Relaxed structures from a DFT study of these cases:
- the reaction Ga(OiPr)* + F* + iPrOH(g) → Ga(OiPr)2* + HF(g) at a top Ga atom (originally bonded to 5 F) on GaF3(01-12) at its fivefold site
- the reaction Ga(OiPr)2* + F* → Ga vacancy + GaF(OiPr)2(g) at a top Ga atom (originally bonded to 5 F) on GaF3(01-12) at its fivefold site
- the reaction Ga* + 3 F* → Ga vacancy + GaF3(g) at a top Ga atom (originally bonded to 5 F) on GaF3(01-12) at its fivefold site
- the reaction Ga* + 3 F* + 2 iPrOH(g) → Ga vacancy + GaF(OiPr)2(g) + 2 HF(g) at a top Ga atom (originally bonded to 5 F) on GaF3(01-12) at its fivefold site
- the vacancy left by removing a top Ga atom (originally bonded to 5 F) and 3 F on GaF3(01-12) at its fivefold site
- the etch reaction GaF3(s) + 2 iPrOH(g) → GaF(OiPr)2(g) + 2 HF(g) of bulk GaF3 (R-3c)
- a top Ga atom (originally bonded to 5 F) carrying 1 OiPr (the surface has 1 F fewer) on GaF3(01-12) at its fivefold site
- a top Ga atom (originally bonded to 5 F) carrying 2 OiPr (the surface has 2 F fewer) on GaF3(01-12) at its fivefold site

They can include metastable forms and reference structures, such as a clean host or a free molecule. Learned potentials proposed many of the starting structures, and made any amorphous part.

A slab (C6F142Ga48H14O2), relaxed in r2SCAN+rVV10 with the first 56 atoms held:
212
Lattice="14.2072 0 0 0.9766 14.1736 0 0 0 30" pbc="T T F"
F 6.819 0.623 6
F 13.922 0.623 6
F 3.511 4.167 6.001
F 10.614 4.166 6
F 7.306 7.71 6
F 14.411 7.71 6
F 3.999 11.253 6
F 11.103 11.253 6
F 2.131 0.551 7.268
F 9.235 0.551 7.268
F 4.355 1.89 7.332
F 11.459 1.89 7.331
F 5.927 4.095 7.269
F 13.031 4.095 7.268
F 1.047 5.433 7.332
F 8.151 5.433 7.331
F 2.62 7.638 7.269
F 9.723 7.638 7.268
F 4.843 8.977 7.332
F 11.947 8.977 7.331
F 6.415 11.182 7.269
F 13.519 11.181 7.269
F 1.536 12.52 7.332
F 8.639 12.52 7.331
Ga 0.254 0.226 7.605
Ga 7.357 0.226 7.605
Ga 4.05 3.77 7.606
Ga 11.153 3.77 7.605
Ga 0.742 7.313 7.606
Ga 7.846 7.313 7.605
Ga 4.538 10.857 7.606
Ga 11.642 10.857 7.605
Ga 3.792 0.278 8.02
Ga 10.896 0.278 8.02
Ga 0.484 3.821 8.02
Ga 7.588 3.821 8.02
Ga 4.28 7.365 8.02
Ga 11.384 7.365 8.02
Ga 0.973 10.908 8.02
Ga 8.076 10.908 8.02
F 7.137 2.047 8.249
F 14.241 2.047 8.249
F 2.252 3.317 8.225
F 9.355 3.317 8.225
F 3.829 5.591 8.25
F 10.933 5.591 8.249
F 6.048 6.86 8.226
F 13.151 6.86 8.225
F 7.626 9.134 8.249
F 14.729 9.134 8.25
F 2.74 10.403 8.226
F 9.844 10.403 8.225
F 4.318 12.678 8.249
F 11.421 12.678 8.249
F 6.536 13.947 8.225
F 13.639 13.947 8.225
F 4.591 3.426 9.446
F 11.675 3.448 9.465
F 1.214 7.039 9.521
F 8.369 6.992 9.473
F 5.064 10.538 9.462
F 12.151 10.539 9.474
F 1.757 14.083 9.458
F 8.853 14.068 9.464
F 3.428 0.871 9.714
F 10.51 0.883 9.706
F 7.228 4.419 9.714
F 14.307 4.436 9.701
F 3.914 7.98 9.7
F 11.026 7.959 9.718
F 7.705 11.503 9.713
F 14.806 11.491 9.71
F 12.863 0.903 10.837
F 1.018 2.255 10.843
F 2.472 4.421 10.815
F 4.843 5.775 10.844
F 5.767 0.869 10.869
F 8.119 2.232 10.871
F 9.572 4.428 10.862
F 11.916 5.791 10.883
F 6.269 7.96 10.864
F 1.51 9.326 10.936
F 8.605 9.318 10.891
F 2.953 11.522 10.881
F 10.047 11.517 10.868
F 5.293 12.86 10.897
F 12.386 12.874 10.877
F 13.366 7.995 10.963
Ga 0.461 0.482 11.207
Ga 7.573 0.456 11.213
Ga 4.272 4.006 11.178
Ga 11.379 4.013 11.219
Ga 8.065 7.541 11.235
Ga 4.754 11.087 11.216
Ga 11.85 11.095 11.234
Ga 0.961 7.566 11.35
Ga 4.022 0.465 11.488
Ga 11.129 0.478 11.466
Ga 0.726 4.026 11.453
Ga 7.835 4.003 11.484
Ga 4.513 7.545 11.453
Ga 11.617 7.563 11.495
Ga 1.197 11.107 11.482
Ga 8.312 11.093 11.481
F 2.211 0.067 11.821
F 9.319 0.052 11.825
F 3.742 2.298 11.831
F 10.836 2.305 11.838
F 6.019 3.58 11.807
F 13.125 3.591 11.821
F 2.734 7.061 11.783
F 9.808 7.137 11.848
F 4.252 9.377 11.818
F 11.296 9.387 11.844
F 6.507 10.672 11.827
F 13.592 10.685 11.831
F 8.02 12.921 11.85
F 15.082 12.943 11.776
F 0.414 5.828 11.861
F 7.537 5.829 11.855
F 3.908 4.644 12.939
F 7.2 1.094 12.984
F 0.112 1.158 12.955
F 11.005 4.654 12.992
F 7.687 8.176 13.02
F 4.401 11.654 13.026
F 11.475 11.725 13.008
F 0.674 8.129 13.149
F 4.538 0.071 13.244
F 11.674 0.141 13.218
F 8.407 3.646 13.23
F 1.317 3.707 13.197
F 5.065 7.248 13.217
F 8.85 10.734 13.242
F 1.717 10.759 13.229
F 12.12 7.191 13.264
F 3.007 8.459 14.001
F 2.027 13.113 14.121
F 9.589 1.023 14.407
F 4.875 2.351 14.371
F 6.314 4.43 14.377
F 13.409 4.586 14.406
F 12.397 9.515 14.411
F 6.744 11.553 14.427
F 13.838 11.765 14.394
F 11.951 2.458 14.477
F 1.627 6.045 14.541
F 8.519 5.966 14.525
F 9.157 13.036 14.466
Ga 0.679 0.674 14.641
F 2.505 0.972 14.561
Ga 4.51 4.134 14.581
F 10.014 8.005 14.623
Ga 7.8 0.66 14.654
Ga 11.607 4.254 14.67
Ga 8.162 7.759 14.737
Ga 4.948 11.33 14.731
Ga 12.073 11.319 14.701
Ga 1.014 4.278 15.021
Ga 4.46 7.722 15.004
Ga 1.407 7.963 14.962
F 5.224 9.5 14.991
Ga 1.443 11.446 15.026
Ga 4.315 0.648 15.113
Ga 11.376 0.683 15.065
Ga 8.079 4.164 15.1
Ga 11.939 7.744 15.094
Ga 8.566 11.278 15.084
F 13.222 0.285 15.322
F 0.548 2.384 15.337
F 2.878 3.775 15.341
F 4.473 5.822 15.302
F 6.167 0.187 15.351
F 9.943 3.831 15.383
F 6.443 7.415 15.42
F 13.819 7.401 15.403
F 10.412 10.86 15.396
F 3.286 11.004 15.417
F 11.871 13.014 15.429
F 7.656 2.313 15.457
F 11.499 5.894 15.492
F 8.079 9.443 15.476
F 4.874 12.994 15.52
O 0.939 9.721 15.684
O 2.979 7.703 16.249
F 1.379 12.576 16.411
F 11.007 1.225 16.682
F 4.095 1.318 16.709
F 0.638 4.67 16.684
F 7.629 4.701 16.702
F 11.634 8.29 16.731
H 12.567 10.259 16.664
F 8.172 11.851 16.684
H 3.037 5.758 16.974
H 13.662 11.706 16.974
C 14.637 9.756 17.083
C 13.426 10.668 17.211
H 14.309 8.738 17.285
C 3.023 6.763 17.39
H 5.191 6.88 17.543
H 0.877 6.783 17.656
H 2.445 9.609 17.839
C 1.531 10.162 18.047
H 1.738 11.228 17.984
C 1.787 6.879 18.249
C 4.299 7.036 18.156
H 13.089 10.654 18.249
H 4.305 8.058 18.542
H 1.771 7.793 18.837
H 1.78 6.028 18.933
H 4.379 6.352 19.002
H 1.211 9.936 19.065

A slab (C6F142Ga48H14O2), relaxed in r2SCAN+rVV10 with the first 56 atoms held:
212
Lattice="14.2072 0 0 0.9766 14.1736 0 0 0 30" pbc="T T F"
F 6.819 0.623 6
F 13.922 0.623 6
F 3.511 4.167 6.001
F 10.614 4.166 6
F 7.306 7.71 6
F 14.411 7.71 6
F 3.999 11.253 6
F 11.103 11.253 6
F 2.131 0.551 7.268
F 9.235 0.551 7.268
F 4.355 1.89 7.332
F 11.459 1.89 7.331
F 5.927 4.095 7.269
F 13.031 4.095 7.268
F 1.047 5.433 7.332
F 8.151 5.433 7.331
F 2.62 7.638 7.269
F 9.723 7.638 7.268
F 4.843 8.977 7.332
F 11.947 8.977 7.331
F 6.415 11.182 7.269
F 13.519 11.181 7.269
F 1.536 12.52 7.332
F 8.639 12.52 7.331
Ga 0.254 0.226 7.605
Ga 7.357 0.226 7.605
Ga 4.05 3.77 7.606
Ga 11.153 3.77 7.605
Ga 0.742 7.313 7.606
Ga 7.846 7.313 7.605
Ga 4.538 10.857 7.606
Ga 11.642 10.857 7.605
Ga 3.792 0.278 8.02
Ga 10.896 0.278 8.02
Ga 0.484 3.821 8.02
Ga 7.588 3.821 8.02
Ga 4.28 7.365 8.02
Ga 11.384 7.365 8.02
Ga 0.973 10.908 8.02
Ga 8.076 10.908 8.02
F 7.137 2.047 8.249
F 14.241 2.047 8.249
F 2.252 3.317 8.225
F 9.355 3.317 8.225
F 3.829 5.591 8.25
F 10.933 5.591 8.249
F 6.048 6.86 8.226
F 13.151 6.86 8.225
F 7.626 9.134 8.249
F 14.729 9.134 8.25
F 2.74 10.403 8.226
F 9.844 10.403 8.225
F 4.318 12.678 8.249
F 11.421 12.678 8.249
F 6.536 13.947 8.225
F 13.639 13.947 8.225
F 4.587 3.436 9.458
F 11.648 3.47 9.484
F 1.243 7.025 9.491
F 8.362 6.992 9.461
F 5.053 10.531 9.469
F 12.162 10.541 9.468
F 1.76 14.062 9.459
F 8.855 14.076 9.467
F 3.43 0.872 9.715
F 10.518 0.878 9.705
F 7.231 4.418 9.716
F 14.327 4.432 9.696
F 3.896 7.971 9.706
F 11.016 7.981 9.702
F 7.698 11.508 9.711
F 14.815 11.467 9.729
F 12.886 0.875 10.842
F 1.055 2.225 10.846
F 2.482 4.413 10.84
F 6.243 7.975 10.832
F 5.776 0.878 10.869
F 8.124 2.244 10.884
F 9.573 4.443 10.91
F 4.826 5.781 10.854
F 11.916 5.791 10.891
F 13.372 7.996 10.937
F 8.593 9.333 10.884
F 2.937 11.491 10.895
F 10.044 11.531 10.859
F 5.293 12.86 10.88
F 12.404 12.873 10.86
F 1.488 9.304 10.984
Ga 0.479 0.461 11.206
Ga 7.584 0.468 11.22
Ga 4.282 4.003 11.206
Ga 8.04 7.554 11.211
Ga 4.749 11.085 11.22
Ga 11.847 11.108 11.221
Ga 11.381 4.012 11.276
Ga 0.956 7.534 11.288
Ga 0.729 3.993 11.447
Ga 4.035 0.464 11.487
Ga 11.139 0.474 11.465
Ga 7.834 4.02 11.494
Ga 4.511 7.547 11.465
Ga 11.597 7.568 11.459
Ga 1.193 11.094 11.519
Ga 8.308 11.107 11.482
F 2.225 0.043 11.827
F 9.328 0.04 11.822
F 3.749 2.294 11.846
F 10.824 2.283 11.832
F 13.145 3.514 11.753
F 6.025 3.591 11.833
F 0.442 5.815 11.803
F 7.508 5.848 11.844
F 2.721 7.102 11.824
F 9.782 7.139 11.799
F 4.228 9.375 11.85
F 11.292 9.407 11.813
F 6.499 10.682 11.833
F 0.907 12.926 11.829
F 8.017 12.933 11.848
F 13.586 10.698 11.863
F 0.14 1.133 12.968
F 7.215 1.107 12.993
F 3.94 4.662 12.968
F 7.607 8.197 12.971
F 4.376 11.714 12.995
F 11.479 11.778 12.989
F 11.085 4.587 13.05
F 4.574 0.095 13.241
F 11.716 0.118 13.207
F 1.304 3.745 13.205
F 5.036 7.22 13.234
F 12.092 7.267 13.205
F 0.645 7.971 13.169
F 8.857 10.77 13.244
F 8.36 3.682 13.257
F 1.692 10.669 13.283
F 13.481 4.905 13.953
F 12.074 2.453 14.344
F 9.948 8.192 14.29
F 2.023 13.027 14.274
F 9.622 1.038 14.387
F 4.825 2.395 14.449
F 12.321 9.589 14.417
F 6.761 11.635 14.411
F 2.508 0.95 14.495
F 8.607 6.014 14.487
F 2.881 7.936 14.479
F 5.312 9.496 14.53
F 13.864 11.66 14.543
F 9.153 13.08 14.495
Ga 0.711 0.632 14.636
F 6.28 4.472 14.582
Ga 7.825 0.711 14.669
Ga 4.448 4.186 14.66
Ga 8.179 7.797 14.659
Ga 4.97 11.316 14.672
Ga 12.043 11.394 14.688
Ga 11.813 4.276 14.787
Ga 11.435 0.765 15.024
Ga 0.708 4.256 15.011
Ga 1.075 7.781 14.967
Ga 11.676 7.835 15.007
Ga 4.314 0.645 15.11
Ga 8.188 4.207 15.12
Ga 4.701 7.728 15.081
Ga 1.474 11.273 15.123
Ga 8.552 11.314 15.094
F 2.737 3.811 15.251
F 10.053 3.802 15.334
F 6.171 0.258 15.372
F 13.284 0.281 15.369
F 0.617 2.388 15.367
F 4.322 5.867 15.419
F 11.352 5.99 15.358
F 6.56 7.342 15.405
F 13.481 7.497 15.385
F 8.075 9.464 15.448
F 3.346 10.856 15.386
F 10.403 10.95 15.426
F 11.926 13.078 15.425
F 7.713 2.352 15.483
F 4.844 12.975 15.473
O 1.267 5.959 15.711
O 0.998 9.494 15.783
F 13.19 4.091 16.105
F 11.086 1.32 16.637
F 11.21 8.353 16.621
F 1.402 12.281 16.577
F 3.968 1.247 16.713
F 7.865 4.772 16.736
F 4.289 8.209 16.719
F 8.129 11.864 16.693
H 12.677 10.019 16.839
C 1.453 6.081 17.21
C 14.733 9.461 17.211
H 13.775 11.411 17.25
H 1.942 7.057 17.314
H 3.392 5.112 17.36
H 14.391 8.437 17.353
C 13.534 10.363 17.423
H 13.544 6.607 17.472
H 2.002 4.019 17.584
C 2.386 5.029 17.756
H 2.557 9.142 17.88
C 14.338 6.043 17.955
H 13.992 5.018 18.076
C 1.684 9.74 18.142
H 1.963 10.792 18.12
H 13.222 10.273 18.465
H 2.434 5.166 18.838
H 14.503 6.458 18.951
H 1.381 9.489 19.161

A slab (C6F142Ga48H14O2), relaxed in r2SCAN+rVV10 with the first 56 atoms held:
212
Lattice="14.2072 0 0 0.9766 14.1736 0 0 0 30" pbc="T T F"
F 6.819 0.623 6
F 13.922 0.623 6
F 3.511 4.167 6.001
F 10.614 4.166 6
F 7.306 7.71 6
F 14.411 7.71 6
F 3.999 11.253 6
F 11.103 11.253 6
F 2.131 0.551 7.268
F 9.235 0.551 7.268
F 4.355 1.89 7.332
F 11.459 1.89 7.331
F 5.927 4.095 7.269
F 13.031 4.095 7.268
F 1.047 5.433 7.332
F 8.151 5.433 7.331
F 2.62 7.638 7.269
F 9.723 7.638 7.268
F 4.843 8.977 7.332
F 11.947 8.977 7.331
F 6.415 11.182 7.269
F 13.519 11.181 7.269
F 1.536 12.52 7.332
F 8.639 12.52 7.331
Ga 0.254 0.226 7.605
Ga 7.357 0.226 7.605
Ga 4.05 3.77 7.606
Ga 11.153 3.77 7.605
Ga 0.742 7.313 7.606
Ga 7.846 7.313 7.605
Ga 4.538 10.857 7.606
Ga 11.642 10.857 7.605
Ga 3.792 0.278 8.02
Ga 10.896 0.278 8.02
Ga 0.484 3.821 8.02
Ga 7.588 3.821 8.02
Ga 4.28 7.365 8.02
Ga 11.384 7.365 8.02
Ga 0.973 10.908 8.02
Ga 8.076 10.908 8.02
F 7.137 2.047 8.249
F 14.241 2.047 8.249
F 2.252 3.317 8.225
F 9.355 3.317 8.225
F 3.829 5.591 8.25
F 10.933 5.591 8.249
F 6.048 6.86 8.226
F 13.151 6.86 8.225
F 7.626 9.134 8.249
F 14.729 9.134 8.25
F 2.74 10.403 8.226
F 9.844 10.403 8.225
F 4.318 12.678 8.249
F 11.421 12.678 8.249
F 6.536 13.947 8.225
F 13.639 13.947 8.225
F 4.595 3.43 9.447
F 11.649 3.479 9.503
F 1.241 7.019 9.497
F 8.363 6.993 9.461
F 5.051 10.535 9.47
F 12.162 10.538 9.467
F 1.754 14.069 9.465
F 8.85 14.074 9.464
F 3.42 0.877 9.712
F 10.526 0.869 9.71
F 7.24 4.424 9.714
F 14.309 4.457 9.685
F 3.893 7.977 9.703
F 11.017 7.973 9.704
F 7.695 11.506 9.71
F 14.818 11.47 9.729
F 1.05 2.233 10.831
F 2.484 4.43 10.794
F 4.829 5.788 10.841
F 6.245 7.98 10.828
F 5.766 0.879 10.864
F 12.884 0.88 10.86
F 8.118 2.241 10.874
F 9.587 4.445 10.935
F 11.918 5.781 10.907
F 13.376 7.987 10.929
F 8.592 9.333 10.88
F 2.936 11.499 10.894
F 10.042 11.527 10.859
F 5.284 12.87 10.884
F 12.405 12.866 10.861
F 1.492 9.308 10.985
Ga 0.472 0.468 11.216
Ga 7.578 0.467 11.217
Ga 4.282 4.013 11.183
Ga 8.042 7.553 11.211
Ga 4.747 11.091 11.222
Ga 11.846 11.102 11.222
Ga 11.391 4.005 11.316
Ga 0.956 7.536 11.292
Ga 0.736 4.006 11.405
Ga 4.026 0.475 11.481
Ga 11.135 0.462 11.479
Ga 7.839 4.018 11.489
Ga 4.514 7.556 11.459
Ga 11.599 7.561 11.462
Ga 1.193 11.099 11.521
Ga 8.306 11.106 11.482
F 9.32 0.033 11.817
F 2.218 0.062 11.834
F 3.741 2.31 11.834
F 10.826 2.273 11.832
F 13.174 3.536 11.787
F 6.019 3.592 11.812
F 0.444 5.812 11.846
F 7.505 5.848 11.837
F 2.724 7.097 11.818
F 9.783 7.139 11.804
F 4.224 9.38 11.848
F 11.296 9.399 11.81
F 6.494 10.686 11.833
F 0.908 12.933 11.837
F 8.007 12.932 11.841
F 13.591 10.693 11.861
F 3.921 4.671 12.945
F 7.19 1.094 12.984
F 0.144 1.167 12.982
F 7.612 8.199 12.969
F 4.372 11.722 12.997
F 11.477 11.753 12.991
F 1.401 3.753 13.141
F 11.154 4.554 13.106
F 4.53 0.121 13.249
F 11.703 0.077 13.215
F 8.371 3.666 13.233
F 5.043 7.224 13.223
F 12.121 7.259 13.194
F 0.66 7.99 13.162
F 8.841 10.768 13.244
F 1.702 10.695 13.287
F 13.54 4.733 14.249
F 11.985 2.386 14.319
F 9.963 8.207 14.298
F 2.003 13.074 14.303
F 9.583 1.023 14.371
F 4.875 2.406 14.443
F 6.314 4.537 14.409
F 12.349 9.563 14.419
F 6.751 11.647 14.43
F 2.471 1.022 14.546
F 8.608 6.018 14.489
F 2.9 7.966 14.456
F 5.307 9.51 14.536
F 13.869 11.659 14.536
F 9.137 13.071 14.497
Ga 4.528 4.2 14.602
Ga 0.676 0.682 14.666
Ga 7.797 0.703 14.667
Ga 8.197 7.8 14.655
Ga 4.961 11.332 14.677
Ga 12.047 11.362 14.689
Ga 11.722 4.192 14.92
Ga 0.982 4.264 14.922
Ga 11.392 0.744 15.041
Ga 1.098 7.798 14.96
Ga 11.697 7.798 15.004
Ga 4.301 0.661 15.115
Ga 8.134 4.211 15.098
Ga 4.713 7.738 15.071
Ga 1.467 11.29 15.129
Ga 8.552 11.311 15.1
F 2.828 3.765 15.239
F 9.924 3.757 15.345
F 11.279 5.995 15.295
F 6.145 0.229 15.365
F 13.273 0.33 15.421
F 7.625 2.354 15.445
F 0.566 2.501 15.397
F 4.354 5.856 15.385
F 6.565 7.355 15.394
F 13.517 7.435 15.358
F 8.071 9.463 15.448
F 3.34 10.869 15.391
F 10.4 10.923 15.414
F 11.923 13.042 15.42
F 4.81 12.999 15.466
O 1.384 5.965 15.676
O 0.99 9.499 15.782
F 12.562 3.897 16.446
F 11.273 8.346 16.621
F 1.397 12.275 16.596
F 10.958 1.213 16.659
F 3.978 1.288 16.712
F 7.662 4.769 16.683
F 4.272 8.176 16.713
F 8.136 11.854 16.703
H 12.658 10.039 16.819
C 1.508 6.059 17.19
C 14.704 9.453 17.205
H 1.918 7.065 17.334
H 14.348 8.431 17.331
H 13.771 11.416 17.25
H 3.5 5.205 17.353
H 13.587 6.52 17.426
C 13.515 10.37 17.411
H 2.172 4.033 17.581
C 2.498 5.064 17.743
H 14.022 4.857 17.773
C 14.366 5.89 17.848
H 2.522 9.118 17.89
H 1.93 10.766 18.145
C 1.648 9.715 18.151
H 13.191 10.275 18.449
H 2.535 5.213 18.823
H 14.47 6.131 18.908
H 1.334 9.45 19.164

A slab (C6F142Ga48H14O2), relaxed in r2SCAN+rVV10 with the first 56 atoms held:
212
Lattice="14.2072 0 0 0.9766 14.1736 0 0 0 30" pbc="T T F"
F 6.819 0.623 6
F 13.922 0.623 6
F 3.511 4.167 6.001
F 10.614 4.166 6
F 7.306 7.71 6
F 14.411 7.71 6
F 3.999 11.253 6
F 11.103 11.253 6
F 2.131 0.551 7.268
F 9.235 0.551 7.268
F 4.355 1.89 7.332
F 11.459 1.89 7.331
F 5.927 4.095 7.269
F 13.031 4.095 7.268
F 1.047 5.433 7.332
F 8.151 5.433 7.331
F 2.62 7.638 7.269
F 9.723 7.638 7.268
F 4.843 8.977 7.332
F 11.947 8.977 7.331
F 6.415 11.182 7.269
F 13.519 11.181 7.269
F 1.536 12.52 7.332
F 8.639 12.52 7.331
Ga 0.254 0.226 7.605
Ga 7.357 0.226 7.605
Ga 4.05 3.77 7.606
Ga 11.153 3.77 7.605
Ga 0.742 7.313 7.606
Ga 7.846 7.313 7.605
Ga 4.538 10.857 7.606
Ga 11.642 10.857 7.605
Ga 3.792 0.278 8.02
Ga 10.896 0.278 8.02
Ga 0.484 3.821 8.02
Ga 7.588 3.821 8.02
Ga 4.28 7.365 8.02
Ga 11.384 7.365 8.02
Ga 0.973 10.908 8.02
Ga 8.076 10.908 8.02
F 7.137 2.047 8.249
F 14.241 2.047 8.249
F 2.252 3.317 8.225
F 9.355 3.317 8.225
F 3.829 5.591 8.25
F 10.933 5.591 8.249
F 6.048 6.86 8.226
F 13.151 6.86 8.225
F 7.626 9.134 8.249
F 14.729 9.134 8.25
F 2.74 10.403 8.226
F 9.844 10.403 8.225
F 4.318 12.678 8.249
F 11.421 12.678 8.249
F 6.536 13.947 8.225
F 13.639 13.947 8.225
F 4.568 3.444 9.467
F 11.664 3.443 9.462
F 1.202 7.035 9.539
F 8.375 6.993 9.462
F 5.079 10.537 9.453
F 12.164 10.538 9.471
F 1.752 14.062 9.465
F 8.859 14.081 9.467
F 3.414 0.882 9.708
F 10.529 0.873 9.714
F 7.209 4.42 9.71
F 14.316 4.409 9.71
F 3.921 7.965 9.709
F 11.043 7.97 9.715
F 7.712 11.519 9.709
F 14.763 11.547 9.679
F 2.957 11.523 10.787
F 5.773 0.892 10.853
F 12.881 0.859 10.878
F 1.005 2.214 10.891
F 8.116 2.245 10.883
F 2.454 4.41 10.856
F 9.554 4.423 10.855
F 4.827 5.779 10.868
F 11.912 5.782 10.878
F 6.266 7.985 10.852
F 1.494 9.309 10.887
F 8.612 9.34 10.862
F 10.062 11.533 10.866
F 5.309 12.881 10.86
F 12.409 12.871 10.886
F 13.379 7.992 10.996
Ga 0.478 0.444 11.217
Ga 7.575 0.47 11.218
Ga 4.26 4.018 11.219
Ga 11.36 4.01 11.215
Ga 8.063 7.562 11.212
Ga 4.759 11.103 11.2
Ga 11.859 11.092 11.227
Ga 0.967 7.547 11.397
Ga 1.207 11.087 11.373
Ga 4.033 0.478 11.472
Ga 11.127 0.47 11.485
Ga 0.709 4.004 11.475
Ga 7.811 4.023 11.481
Ga 4.525 7.56 11.483
Ga 11.619 7.557 11.491
Ga 8.318 11.108 11.478
F 2.227 0.034 11.82
F 9.32 0.051 11.835
F 3.734 2.299 11.84
F 10.831 2.294 11.841
F 6.006 3.596 11.833
F 13.104 3.554 11.792
F 7.528 5.852 11.836
F 2.741 7.089 11.818
F 9.808 7.14 11.817
F 4.215 9.403 11.803
F 11.309 9.393 11.841
F 6.507 10.7 11.825
F 13.624 10.687 11.821
F 8.019 12.937 11.842
F 0.404 5.806 11.875
F 0.955 12.893 11.852
F 0.09 0.979 13.025
F 7.193 1.105 12.991
F 3.878 4.647 12.993
F 10.957 4.625 12.982
F 7.724 8.212 12.976
F 11.528 11.741 12.997
F 4.388 11.775 12.964
F 1.87 10.732 13.091
F 4.577 0.147 13.234
F 1.259 3.583 13.209
F 8.322 3.676 13.244
F 5.076 7.214 13.218
F 12.113 7.178 13.244
F 0.753 8.123 13.204
F 8.882 10.777 13.228
F 11.667 0.156 13.252
F 13.335 4.566 14.251
F 3.035 8.279 14.344
F 5.408 9.564 14.281
F 2.434 0.846 14.428
F 9.568 1.055 14.435
F 1.527 5.911 14.42
F 12.458 9.523 14.384
F 6.823 11.701 14.433
F 13.94 11.748 14.375
F 4.75 2.46 14.519
F 6.227 4.536 14.506
F 8.629 5.978 14.464
F 10.066 8.083 14.516
F 9.158 13.095 14.501
F 11.96 2.446 14.559
Ga 5.031 11.313 14.625
Ga 0.637 0.668 14.73
Ga 7.766 0.71 14.68
Ga 4.409 4.291 14.703
Ga 11.57 4.259 14.67
Ga 8.248 7.782 14.675
Ga 12.125 11.305 14.677
Ga 1.513 11.143 14.834
Ga 0.904 4.249 15.007
F 1.94 12.97 14.951
Ga 4.264 0.665 15.088
Ga 11.337 0.691 15.099
Ga 8.055 4.231 15.1
Ga 1.334 7.731 15.123
Ga 11.905 7.75 15.079
Ga 4.717 7.858 15.079
Ga 8.604 11.306 15.09
F 6.601 7.334 15.327
F 3.344 10.892 15.315
F 6.119 0.272 15.387
F 13.199 0.258 15.444
F 0.554 2.345 15.414
F 2.773 3.849 15.431
F 9.917 3.796 15.358
F 4.31 5.993 15.433
F 13.696 7.305 15.372
F 8.111 9.47 15.422
F 10.454 10.872 15.357
F 4.846 12.962 15.43
F 11.934 12.986 15.415
F 7.615 2.374 15.454
F 11.428 5.902 15.478
O 0.866 9.672 15.663
F 14.429 4.59 16.582
F 4.751 8.721 16.603
F 10.952 1.148 16.736
F 3.823 1.17 16.696
F 7.727 4.792 16.716
O 2.181 7.508 16.688
F 11.586 8.387 16.683
H 12.619 10.361 16.703
F 8.258 11.862 16.705
H 13.732 11.811 16.859
C 14.694 9.859 17.08
C 13.504 10.793 17.194
H 2.149 5.526 17.289
H 14.411 8.865 17.417
H 1.944 11.387 17.541
C 2.133 6.528 17.725
H 2.537 9.709 17.701
H 14.185 6.633 17.945
C 1.681 10.365 17.854
H 4.287 6.555 17.999
H 13.205 10.878 18.24
C 0.874 6.665 18.565
C 3.377 6.701 18.58
H 1.446 10.415 18.918
H 3.412 7.706 19.004
H 0.895 7.6 19.133
H 0.806 5.842 19.279
H 3.368 5.978 19.399
